Computed values

At the r2SCAN level, an unsupported (100) film with a thickness of 0.45 nm, made of IrAl in No. 221 (3 atomic layers, both faces Al-terminated) shows a relaxed interlayer spacing (layers 1 and 2 from the top) of 1.520 Å and a relaxed interlayer spacing (layers 2 and 3 from the top) of 1.520 Å. According to PBEsol, an unsupported (111) film with a thickness of 1.8 nm, made of cobalt metal in No. 225 (9 atomic layers) has a relaxed interlayer spacing (layers 1 and 2 from the top) of 1.937 Å, a relaxed interlayer spacing (layers 2 and 3 from the top) of 2.035 Å and a relaxed interlayer spacing (layers 3 and 4 from the top) of 1.987 Å. At the r2SCAN level, an unsupported (110) film with a thickness of 1.88 nm, made of scandium trialuminide in No. 221 (13 atomic layers, both faces Al-terminated) shows a relaxed interlayer spacing (layers 1 and 2 from the top) of 1.298 Å, a relaxed interlayer spacing (layers 2 and 3 from the top) of 1.509 Å and a relaxed interlayer spacing (layers 3 and 4 from the top) of 1.457 Å. According to r2SCAN, an unsupported (110) film with a thickness of 1.21 nm, made of metallic rhodium in No. 225 (9 atomic layers) (remark: magnetic here, unlike the bulk, perhaps spuriously) has a relaxed interlayer spacing (layers 1 and 2 from the top) of 1.212 Å, a relaxed interlayer spacing (layers 2 and 3 from the top) of 1.371 Å and a relaxed interlayer spacing (layers 3 and 4 from the top) of 1.367 Å. At the r2SCAN level, an unsupported (10-10) film with a thickness of 0.47 nm, made of elemental ruthenium in No. 194 (4 atomic layers, both faces Ru-terminated and cut 0.78 Å above the next layer) shows a relaxed interlayer spacing (layers 1 and 2 from the top) of 0.623 Å, a relaxed interlayer spacing (layers 2 and 3 from the top) of 1.570 Å and a relaxed interlayer spacing (layers 3 and 4 from the top) of 0.623 Å. At the r2SCAN level, an unsupported (100) film with a thickness of 1.12 nm, made of platinum monosilicide in No. 62 (16 atomic layers, both faces Si-terminated and cut 0.96 Å above the next Pt layer) shows a relaxed interlayer spacing (layers 1 and 2 from the top) of 0.826 Å, a relaxed interlayer spacing (layers 2 and 3 from the top) of 0.142 Å and a relaxed interlayer spacing (layers 3 and 4 from the top) of 0.826 Å. At the r2SCAN level, an unsupported (10-10) film with a thickness of 0.76 nm, made of tantalum(III) nitride in No. 187 (6 atomic layers, unlike faces with the top one Ta-terminated) shows a relaxed interlayer spacing (layers 1 and 2 from the top) of 0.858 Å, a relaxed interlayer spacing (layers 2 and 3 from the top) of 1.686 Å and a relaxed interlayer spacing (layers 3 and 4 from the top) of 0.850 Å. At the r2SCAN level, an unsupported (001) film with a thickness of 1.7 nm, made of titanium disilicide in No. 70 (with a the shortest axis and c the longest, 8 atomic layers, with 5.1 H atoms/nm² adsorbed in an ordered layer on the top face) shows a relaxed interlayer spacing (layers 1 and 2 from the top) of 2.132 Å, a relaxed interlayer spacing (layers 2 and 3 from the top) of 2.142 Å and a relaxed interlayer spacing (layers 3 and 4 from the top) of 2.130 Å. At the r2SCAN level, an unsupported (111) film with a thickness of 1.84 nm, made of cobalt disilicide in No. 225 (18 atomic layers, both faces Si-terminated and cut 0.77 Å above the next Co layer, with 8.2 F atoms/nm² adsorbed in an ordered layer on the top face) (remark: partly reconstructed from the ideal cut) shows a relaxed interlayer spacing (layers 1 and 2 from the top) of 1.003 Å, a relaxed interlayer spacing (layers 2 and 3 from the top) of 0.273 Å and a relaxed interlayer spacing (layers 3 and 4 from the top) of 1.758 Å. According to PBEsol, an unsupported (111) film with a thickness of 4.98 nm, made of platinum in No. 225 (22 atomic layers) has a relaxed interlayer spacing (layers 1 and 2 from the top) of 2.279 Å, a relaxed interlayer spacing (layers 2 and 3 from the top) of 2.252 Å and a relaxed interlayer spacing (layers 3 and 4 from the top) of 2.254 Å. According to r2SCAN, an unsupported (110) film with a thickness of 0.73 nm, made of gold in No. 225 (5 atomic layers) has a relaxed interlayer spacing (layers 1 and 2 from the top) of 1.290 Å, a relaxed interlayer spacing (layers 2 and 3 from the top) of 1.534 Å and a relaxed interlayer spacing (layers 3 and 4 from the top) of 1.534 Å. According to PBEsol, an unsupported (110) film with a thickness of 0.8 nm, made of cobalt monoaluminide in No. 221 (4 atomic layers, with 8.9 N atoms/nm² adsorbed in an ordered layer on the top face) (remark: the adsorbed layer is unstable against desorbing as molecules) has a relaxed interlayer spacing (layers 1 and 2 from the top) of 2.080 Å, a relaxed interlayer spacing (layers 2 and 3 from the top) of 1.996 Å and a relaxed interlayer spacing (layers 3 and 4 from the top) of 2.014 Å. According to r2SCAN, an unsupported (100) film with a thickness of 0.75 nm, made of ruthenium monoaluminide in No. 221 (5 atomic layers, both faces Al-terminated, with 5.6 Cl atoms/nm² adsorbed in an ordered layer on the top face) has a relaxed interlayer spacing (layers 1 and 2 from the top) of 1.358 Å, a relaxed interlayer spacing (layers 2 and 3 from the top) of 1.518 Å and a relaxed interlayer spacing (layers 3 and 4 from the top) of 1.576 Å. According to r2SCAN, an unsupported (111) film with a thickness of 3.1 nm, made of copper in No. 225 (15 atomic layers) has a relaxed interlayer spacing (layers 1 and 2 from the top) of 2.050 Å, a relaxed interlayer spacing (layers 2 and 3 from the top) of 2.058 Å and a relaxed interlayer spacing (layers 3 and 4 from the top) of 2.058 Å. According to r2SCAN, an unsupported (0001) film with a thickness of 0.43 nm, made of osmium in No. 194 (2 atomic layers) has a relaxed interlayer spacing (layers 1 and 2 from the top) of 2.008 Å. According to r2SCAN, a free-standing 3 nm thick (100) film of Mo in Im-3m (19 atomic layers) has a relaxed interlayer spacing (layers 1 and 2 from the top) of 1.372 Å, a relaxed interlayer spacing (layers 2 and 3 from the top) of 1.642 Å and a relaxed interlayer spacing (layers 3 and 4 from the top) of 1.539 Å. At the r2SCAN level, an unsupported (110) film with a thickness of 0.65 nm, made of zirconium(III) nitride in No. 225 (4 atomic layers) (remark: magnetic here, unlike the bulk, perhaps spuriously) shows a relaxed interlayer spacing (layers 1 and 2 from the top) of 1.482 Å, a relaxed interlayer spacing (layers 2 and 3 from the top) of 1.729 Å and a relaxed interlayer spacing (layers 3 and 4 from the top) of 1.482 Å. At the r2SCAN level, an unsupported (111) film with a thickness of 2.99 nm, made of aluminium in No. 225 (13 atomic layers) shows a relaxed interlayer spacing (layers 1 and 2 from the top) of 2.318 Å, a relaxed interlayer spacing (layers 2 and 3 from the top) of 2.296 Å and a relaxed interlayer spacing (layers 3 and 4 from the top) of 2.309 Å.